r²SCAN+D3(BJ) run on Hf3V3C5N (space group P4/mmm) finished: theoretical band gap Eg = 0.00 eV
TM run on GaAl4AsSb4 (space group R3m), -3% biaxial strain in the (0001) plane (remark: doubtful: the cell isn't fully relaxed) finished: mean atomic volume = 26.6 A^3/atom
r2SCAN run on CsAgS (space group P-6m2) (remark: without LO-TO splitting) finished: maximum zone-center phonon frequency (no LO-TO splitting) = 187 cm^-1
PET-OMat-S (machine-learned potential) run on Ta4Zr3TiSi4 (space group C2/m) finished: mean atomic volume = 17.3 A^3/atom
GAM run on PbSnSeTe (space group P2/m) finished: mean atomic volume = 34.5 A^3/atom
optB86b-vdW run on La2LiCuZn4 (space group Amm2) (remark: doubtful: it includes the strain energy of another functional's geometry) finished: heat of formation = -0.26 eV per atom
optB86b-vdW run on AgPb2Br5 (space group C2/c), at 2 GPa finished: theoretical smallest valence-to-conduction band gap at the same k-point = 1.848 eV
HSE06 run on Hg3STe2 (space group Imm2) finished: heat of formation = -0.25 eV per atom